Relaxed structures from a DFT study of Sn on Ga's site at the As core of the 30° Shockley partial in GaAs (F-43m)

They can include metastable forms and reference structures, such as a clean host or a free molecule. Learned potentials proposed many of the starting structures, and made any amorphous part.

The defect in the dipole's cell (As288Ga287Sn, net moment 1 μB), relaxed in r2SCAN:
576
Lattice="21.4436 -19.6645 0.9696 20.3312 19.6645 -0.8532 0 0 16.0337" pbc="T T T"
As 12.495 9.408 -0.367
Ga 28.724 10.224 -0.278
As 17.196 6.131 -0.191
As 24.154 6.121 -0.152
Ga 19.518 6.94 -0.155
Ga 26.46 6.935 -0.203
As 19.49 9.393 -0.164
As 26.428 9.386 -0.204
Ga 14.831 10.217 -0.237
Ga 21.807 10.206 -0.155
As 14.857 12.677 -0.207
Ga 24.221 3.67 -0.101
As 21.807 12.661 -0.116
Ga 17.189 13.488 -0.13
Ga 24.116 13.478 -0.139
As 24.139 15.933 -0.058
Ga 15.176 0.405 0.022
As 17.252 15.943 -0.042
Ga 19.582 16.777 -0.011
As 12.917 -0.47 0.115
Ga 26.863 -2.857 0.231
Ga 12.971 -2.932 0.283
As 31.645 -3.585 0.392
Ga 10.727 -6.298 0.49
Ga 31.625 -6.066 0.491
As 10.739 -3.89 0.519
As 8.391 -7.008 0.61
Ga 6.101 -2.89 0.748
Ga 34.001 -2.807 0.861
As 6.125 -0.418 0.932
Ga 3.888 0.44 0.998
As 41.22 -0.424 1.108
Ga 38.932 0.41 1.165
As 4.213 2.885 1.212
As 34.163 -0.366 1.282
Ga 6.575 3.685 1.276
As 6.635 6.144 1.369
Ga 34.49 3.746 1.508
As 34.528 6.188 1.539
Ga 8.978 6.935 1.549
Ga 11.328 10.256 1.611
As 11.408 2.795 1.666
As 32.191 2.995 1.676
As 13.684 6.125 1.711
Ga 29.91 6.994 1.676
As 29.893 9.432 1.701
Ga 13.728 3.666 1.784
Ga 27.682 3.677 1.849
As 27.624 6.133 1.792
Ga 16.015 6.942 1.798
As 16 9.399 1.781
As 22.961 9.385 1.845
Ga 18.326 10.211 1.837
Ga 25.27 10.196 1.81
As 25.259 12.645 1.846
As 18.432 2.855 1.899
As 25.385 2.854 1.907
Ga 20.746 3.668 1.912
As 20.68 6.12 1.858
Ga 22.993 6.933 1.852
As 18.339 12.667 1.877
Ga 20.659 13.485 1.899
As 9.504 -0.653 2.005
As 23.224 -0.421 2.038
As 30.046 -0.408 1.952
Ga 18.567 0.405 2.048
Ga 25.524 0.402 2.003
As 20.706 15.941 1.986
Ga 23.02 16.774 1.973
As 16.264 -0.419 2.081
Ga 11.701 0.373 2.07
As 18.729 -16.791 2.212
Ga 21.04 -15.958 2.179
As 21.047 -3.687 2.18
Ga 16.406 -2.871 2.204
Ga 23.358 -2.872 2.184
As 21.107 -13.503 2.252
Ga 16.5 -12.672 2.313
Ga 23.426 -12.684 2.261
As 16.505 -10.222 2.334
As 23.451 -10.228 2.286
Ga 18.813 -9.407 2.288
Ga 25.775 -9.413 2.329
As 18.793 -6.955 2.268
As 25.77 -6.957 2.3
Ga 14.157 -6.165 2.35
Ga 21.104 -6.14 2.251
As 14.115 -3.711 2.298
As 28.054 -3.678 2.279
Ga 30.375 -2.821 2.318
Ga 28.094 -6.134 2.372
Ga 32.172 0.655 2.377
As 30.449 -10.255 2.477
Ga 11.879 -9.448 2.473
As 11.865 -7.008 2.506
As 32.794 -6.933 2.531
Ga 9.549 -3.039 2.493
Ga 7.228 -6.21 2.632
As 7.238 -3.771 2.698
Ga 35.136 -6.149 2.756
As 35.191 -3.692 2.844
Ga 37.546 -2.89 2.941
Ga 7.451 0.41 2.87
As 2.811 -0.425 3.001
Ga 0.533 0.42 3.05
As 37.789 -0.437 3.152
Ga 35.507 0.365 3.247
As 7.774 2.835 3.278
As 35.616 2.854 3.463
Ga 10.153 3.585 3.594
As 10.159 6.072 3.583
Ga 33.382 6.985 3.565
As 12.494 9.405 3.643
Ga 31.086 3.846 3.691
As 31.052 6.26 3.683
Ga 12.488 6.931 3.689
Ga 28.738 10.217 3.727
As 14.924 2.848 3.828
As 28.844 2.86 3.841
As 17.19 6.123 3.818
Ga 26.467 6.944 3.802
As 19.49 9.391 3.843
As 26.433 9.395 3.803
Ga 14.826 10.219 3.773
As 14.847 12.682 3.805
As 21.919 2.852 3.925
Ga 17.251 3.67 3.882
Ga 24.222 3.669 3.904
As 24.161 6.122 3.853
Ga 19.513 6.936 3.854
Ga 21.808 10.207 3.853
As 21.814 12.663 3.891
Ga 17.179 13.487 3.884
Ga 24.127 13.482 3.868
As 24.171 15.941 3.946
As 19.767 -0.42 4.041
As 26.633 -0.422 4.049
Ga 22.062 0.401 4.029
Ga 28.917 0.38 3.976
As 17.232 15.943 3.979
Ga 19.559 16.774 4.004
Ga 15.061 0.403 4.065
As 22.179 -16.783 4.179
Ga 17.577 -15.966 4.233
Ga 24.507 -15.95 4.191
As 17.58 -3.693 4.204
As 24.534 -3.693 4.211
Ga 19.881 -2.871 4.173
Ga 26.851 -2.866 4.247
As 12.743 -0.446 4.164
As 17.641 -13.508 4.299
As 24.582 -13.495 4.27
Ga 19.95 -12.685 4.264
Ga 26.914 -12.683 4.331
As 19.968 -10.229 4.289
As 26.95 -10.222 4.348
Ga 22.283 -9.412 4.286
As 15.332 -6.97 4.336
As 22.269 -6.958 4.264
Ga 17.634 -6.145 4.273
Ga 24.589 -6.145 4.289
Ga 12.942 -2.896 4.295
As 13.053 -10.245 4.444
Ga 15.352 -9.418 4.351
As 29.299 -6.931 4.403
As 31.66 -3.583 4.397
Ga 29.284 -9.404 4.454
Ga 10.682 -6.172 4.512
Ga 31.63 -6.065 4.496
As 10.654 -3.706 4.547
As 8.386 -7.002 4.617
Ga 6.156 -2.91 4.747
Ga 34.04 -2.845 4.854
As 6.348 -0.444 4.891
Ga 32.256 0.649 4.86
Ga 4.045 0.42 4.976
As 41.144 -0.426 5.144
Ga 38.859 0.414 5.211
As 4.236 2.877 5.212
As 34.379 -0.432 5.277
Ga 6.584 3.686 5.272
As 6.641 6.145 5.369
Ga 34.511 3.75 5.488
As 34.537 6.19 5.548
Ga 8.983 6.933 5.547
As 32.229 2.974 5.64
Ga 11.327 10.258 5.618
As 11.379 2.784 5.69
As 13.676 6.113 5.723
Ga 29.905 7.002 5.714
As 29.893 9.438 5.722
Ga 13.72 3.648 5.796
Ga 27.674 3.682 5.827
As 27.62 6.137 5.8
Ga 16.009 6.935 5.806
As 15.998 9.394 5.786
Ga 18.326 10.206 5.844
Ga 25.272 10.195 5.819
As 30.244 -0.351 5.947
As 18.443 2.856 5.902
As 25.379 2.855 5.915
Ga 20.754 3.671 5.918
As 20.685 6.122 5.864
Ga 22.997 6.934 5.857
As 22.962 9.386 5.853
As 25.259 12.645 5.859
As 18.342 12.662 5.881
Ga 20.662 13.484 5.903
As 16.317 -0.425 6.032
Ga 18.605 0.407 6.021
Ga 25.49 0.402 6.038
As 20.713 15.94 5.985
Ga 23.027 16.778 5.968
As 23.203 -0.424 6.058
As 18.713 -16.788 6.225
Ga 21.028 -15.955 6.192
As 21.046 -3.69 6.191
Ga 16.419 -2.878 6.198
Ga 23.356 -2.874 6.194
Ga 11.616 0.376 6.219
As 21.1 -13.5 6.263
Ga 16.506 -12.672 6.319
Ga 23.419 -12.675 6.273
As 16.508 -10.224 6.345
As 23.45 -10.22 6.296
Ga 18.815 -9.408 6.299
Ga 25.776 -9.405 6.339
As 18.793 -6.957 6.28
As 25.777 -6.947 6.309
Ga 14.169 -6.172 6.343
Ga 21.104 -6.142 6.262
As 14.13 -3.72 6.275
As 28.076 -3.657 6.283
Ga 30.402 -2.783 6.316
Ga 28.104 -6.118 6.378
As 30.45 -10.256 6.482
Ga 11.883 -9.457 6.453
As 11.876 -7.02 6.457
As 32.79 -6.931 6.542
Ga 7.231 -6.218 6.646
Ga 9.524 -3.017 6.647
As 7.225 -3.778 6.735
Ga 35.13 -6.147 6.775
As 35.174 -3.689 6.88
As 2.848 -0.419 6.949
Ga 37.525 -2.878 6.963
Ga 0.565 0.421 7.012
Ga 7.338 0.433 6.982
As 9.512 -0.616 7.247
As 37.701 -0.419 7.21
Ga 35.408 0.443 7.339
As 7.752 2.855 7.293
As 35.599 2.901 7.485
Ga 10.145 3.608 7.608
As 10.153 6.087 7.591
Ga 33.375 6.988 7.574
As 12.495 9.41 7.649
Ga 31.087 3.727 7.677
As 31.072 6.179 7.682
Ga 12.488 6.937 7.695
Ga 28.727 10.223 7.738
As 14.954 2.854 7.83
As 28.815 2.884 7.839
As 17.2 6.134 7.824
Ga 26.462 6.937 7.813
As 26.43 9.388 7.813
Ga 14.831 10.217 7.779
As 14.856 12.677 7.81
Ga 29.002 0.44 7.911
As 21.921 2.852 7.936
Ga 17.269 3.683 7.885
Ga 24.224 3.671 7.914
As 24.156 6.123 7.863
Ga 19.521 6.943 7.861
As 19.492 9.395 7.852
Ga 21.809 10.208 7.861
As 21.809 12.662 7.9
Ga 17.188 13.487 7.887
Ga 24.119 13.478 7.876
As 26.702 -0.41 8.028
Ga 15.227 0.415 8.033
Ga 22.048 0.4 8.045
As 17.25 15.942 7.975
As 24.139 15.932 7.956
Ga 19.579 16.777 8.007
As 12.983 -0.466 8.082
As 19.754 -0.419 8.05
As 22.186 -16.783 8.179
Ga 24.513 -15.951 8.189
As 17.574 -3.693 8.213
As 24.543 -3.684 8.218
Ga 19.877 -2.87 8.182
Ga 26.863 -2.857 8.248
Ga 17.577 -15.96 8.251
As 17.639 -13.503 8.313
As 24.584 -13.497 8.271
Ga 19.949 -12.683 8.277
Ga 26.917 -12.688 8.335
As 19.971 -10.227 8.3
Ga 22.286 -9.408 8.298
As 15.325 -6.974 8.343
As 22.274 -6.954 8.274
Ga 17.629 -6.146 8.282
Ga 24.594 -6.138 8.297
Ga 12.993 -2.927 8.289
As 26.95 -10.225 8.355
Ga 15.344 -9.423 8.358
As 29.294 -6.931 8.411
As 31.643 -3.583 8.409
As 13.034 -10.228 8.458
Ga 29.282 -9.403 8.457
Ga 10.735 -6.307 8.5
Ga 31.624 -6.064 8.507
As 10.762 -3.896 8.515
As 8.397 -7.008 8.625
Ga 6.103 -2.901 8.757
Ga 34 -2.807 8.878
As 6.143 -0.427 8.916
Ga 3.902 0.443 9.005
As 41.213 -0.425 9.133
Ga 38.926 0.412 9.187
As 4.216 2.888 9.226
As 34.161 -0.366 9.3
Ga 6.577 3.691 9.287
As 6.635 6.15 9.384
Ga 34.49 3.745 9.527
As 34.529 6.187 9.559
Ga 8.976 6.948 9.553
Ga 11.329 10.26 9.625
As 11.434 2.823 9.67
As 32.19 2.995 9.694
As 13.695 6.138 9.725
Ga 29.911 6.996 9.693
As 29.895 9.435 9.718
As 9.595 -0.614 9.784
Ga 13.754 3.683 9.791
As 27.625 6.135 9.809
Ga 16.025 6.951 9.813
As 16.005 9.406 9.797
Ga 25.277 10.204 9.826
As 18.447 2.86 9.911
As 25.385 2.856 9.924
Ga 20.757 3.676 9.927
Ga 27.682 3.678 9.867
As 20.688 6.127 9.873
Ga 23 6.939 9.868
As 22.967 9.392 9.861
Ga 18.331 10.216 9.854
As 18.343 12.671 9.893
As 25.269 12.656 9.861
Ga 20.663 13.488 9.915
As 30.043 -0.408 9.97
Ga 11.788 0.405 9.991
Ga 18.623 0.411 10.049
Ga 25.524 0.403 10.021
As 20.71 15.943 10.002
Ga 23.026 16.775 9.988
As 16.34 -0.422 10.066
As 23.225 -0.419 10.056
As 18.727 -16.789 10.23
Ga 21.038 -15.957 10.198
As 21.049 -3.686 10.198
Ga 16.426 -2.876 10.217
Ga 23.36 -2.87 10.201
As 21.105 -13.502 10.271
Ga 16.5 -12.672 10.332
Ga 23.424 -12.682 10.28
As 23.45 -10.226 10.305
Ga 18.814 -9.408 10.307
Ga 25.774 -9.411 10.347
As 18.794 -6.955 10.287
As 25.768 -6.955 10.319
Ga 21.105 -6.139 10.269
As 14.138 -3.729 10.295
As 28.053 -3.677 10.296
Ga 30.374 -2.82 10.335
As 16.506 -10.223 10.354
Ga 14.169 -6.178 10.356
Ga 28.094 -6.133 10.389
Ga 9.565 -2.999 10.445
Ga 32.17 0.655 10.395
As 30.448 -10.245 10.489
Ga 11.879 -9.441 10.492
As 11.867 -6.996 10.525
As 32.794 -6.93 10.547
Ga 7.241 -6.197 10.645
As 7.259 -3.751 10.705
Ga 35.137 -6.147 10.772
Ga 7.507 0.418 10.795
As 35.191 -3.691 10.861
Ga 37.546 -2.89 10.959
As 2.828 -0.424 11.01
Ga 0.545 0.421 11.064
As 37.786 -0.437 11.172
Ga 35.505 0.365 11.266
As 7.794 2.837 11.28
As 35.616 2.854 11.481
Ga 10.157 3.632 11.573
As 10.162 6.105 11.586
Ga 33.38 6.99 11.583
Ga 31.085 3.847 11.709
As 31.052 6.262 11.701
Ga 12.499 6.944 11.7
As 12.498 9.415 11.658
Ga 28.742 10.23 11.743
As 14.951 2.866 11.837
As 17.201 6.136 11.834
Ga 26.47 6.95 11.819
As 26.438 9.403 11.82
Ga 14.831 10.226 11.788
As 14.85 12.687 11.821
As 21.922 2.855 11.944
As 28.843 2.861 11.858
Ga 17.274 3.685 11.895
Ga 24.224 3.672 11.922
As 24.164 6.126 11.871
Ga 19.523 6.945 11.87
As 19.496 9.399 11.86
Ga 21.813 10.213 11.87
As 21.821 12.669 11.907
Ga 17.182 13.49 11.9
Ga 24.134 13.489 11.883
As 12.921 -0.474 11.988
Ga 15.185 0.43 12.037
Ga 28.915 0.38 11.995
As 17.236 15.945 11.995
As 24.183 15.948 11.959
Ga 19.564 16.775 12.02
As 19.773 -0.416 12.068
As 26.63 -0.422 12.07
Ga 22.067 0.404 12.052
As 22.182 -16.782 12.195
Ga 24.511 -15.951 12.207
As 17.585 -3.692 12.224
As 24.533 -3.691 12.23
Ga 19.886 -2.868 12.192
Ga 17.577 -15.965 12.252
As 17.641 -13.507 12.319
As 24.584 -13.496 12.287
Ga 19.95 -12.684 12.284
Ga 26.915 -12.682 12.348
As 19.967 -10.228 12.309
Ga 22.283 -9.41 12.305
As 22.268 -6.956 12.283
Ga 17.635 -6.145 12.291
Ga 24.588 -6.144 12.307
Ga 12.963 -2.921 12.284
Ga 26.851 -2.865 12.265
As 26.951 -10.221 12.365
Ga 15.352 -9.415 12.37
As 15.332 -6.967 12.356
As 29.299 -6.931 12.42
As 31.66 -3.582 12.414
As 13.051 -10.239 12.463
Ga 29.285 -9.403 12.47
Ga 10.68 -6.125 12.519
Ga 31.63 -6.064 12.513
As 10.641 -3.636 12.546
As 8.393 -6.985 12.634
Ga 6.17 -2.898 12.757
Ga 34.04 -2.845 12.872
As 6.415 -0.435 12.865
Ga 32.255 0.65 12.879
Ga 4.089 0.416 12.971
As 41.152 -0.425 13.157
Ga 38.865 0.414 13.227
As 4.247 2.874 13.225
As 34.377 -0.432 13.295
Ga 6.594 3.68 13.285
As 6.647 6.141 13.381
Ga 34.511 3.751 13.504
As 34.536 6.192 13.565
Ga 8.985 6.935 13.565
Ga 11.329 10.259 13.636
As 11.395 2.919 13.677
As 32.228 2.974 13.657
As 13.69 6.135 13.737
Ga 29.905 7.007 13.731
As 29.892 9.444 13.739
Ga 13.767 3.677 13.813
Ga 27.673 3.684 13.845
As 27.62 6.139 13.817
Ga 16.022 6.95 13.822
As 16.005 9.405 13.803
Ga 25.271 10.196 13.836
As 18.443 2.859 13.922
As 25.378 2.856 13.933
Ga 20.754 3.672 13.937
As 20.685 6.124 13.882
Ga 22.997 6.934 13.874
As 22.962 9.386 13.87
Ga 18.332 10.214 13.861
As 25.256 12.645 13.876
As 18.347 12.668 13.898
Ga 20.667 13.489 13.919
As 30.243 -0.351 13.964
Sn 11.445 0.301 14.039
As 20.721 15.944 14
Ga 23.037 16.782 13.984
As 16.312 -0.421 14.063
As 23.197 -0.423 14.084
Ga 18.603 0.409 14.05
Ga 25.486 0.402 14.06
As 18.716 -16.788 14.242
Ga 21.031 -15.956 14.209
As 21.043 -3.687 14.213
Ga 16.416 -2.875 14.214
Ga 23.354 -2.873 14.214
As 21.102 -13.501 14.28
Ga 16.505 -12.669 14.338
Ga 23.422 -12.676 14.289
As 23.452 -10.221 14.313
Ga 18.814 -9.406 14.318
As 18.791 -6.954 14.3
As 25.777 -6.947 14.326
Ga 21.102 -6.14 14.281
As 14.122 -3.708 14.295
As 28.077 -3.659 14.301
Ga 30.402 -2.784 14.333
As 16.507 -10.219 14.366
Ga 25.778 -9.406 14.357
Ga 14.164 -6.163 14.361
Ga 28.106 -6.119 14.396
As 30.452 -10.254 14.5
Ga 11.877 -9.439 14.466
As 11.865 -6.995 14.469
As 32.791 -6.931 14.559
Ga 7.226 -6.215 14.665
Ga 9.505 -2.997 14.684
Ga 35.132 -6.146 14.793
As 7.214 -3.778 14.752
As 35.176 -3.688 14.896
Ga 37.527 -2.878 14.979
As 2.873 -0.416 14.951
Ga 0.582 0.419 15.02
Ga 7.314 0.423 15.015
As 37.704 -0.419 15.224
As 7.747 2.846 15.31
Ga 35.41 0.443 15.354
As 9.425 -0.651 15.47
As 35.6 2.901 15.5
Ga 10.131 3.606 15.644
As 10.152 6.087 15.613
Ga 33.373 6.992 15.587
Ga 31.087 3.728 15.693
As 31.071 6.18 15.698
Ga 12.489 6.935 15.715
Ga 29.002 0.44 15.928
As 14.943 2.85 15.857
As 28.815 2.885 15.856
Ga 17.261 3.679 15.905
As 26.703 -0.41 16.045
As 21.916 2.851 15.956
As 19.731 -0.417 16.087
Ga 22.032 0.399 16.071
As 22.192 -16.784 16.194
Ga 24.52 -15.955 16.205
As 17.564 -3.686 16.235
As 24.544 -3.685 16.236
Ga 19.869 -2.869 16.202
Ga 17.579 -15.96 16.267
As 17.64 -13.503 16.329
As 24.588 -13.499 16.286
Ga 19.95 -12.683 16.293
As 19.971 -10.227 16.317
Ga 22.286 -9.409 16.314
As 22.274 -6.954 16.29
Ga 17.622 -6.141 16.301
Ga 24.594 -6.139 16.314
Ga 26.922 -12.693 16.351
As 26.953 -10.229 16.371
Ga 15.34 -9.414 16.377
As 15.316 -6.961 16.366
As 29.296 -6.934 16.429
As 13.031 -10.222 16.468
Ga 29.284 -9.407 16.478
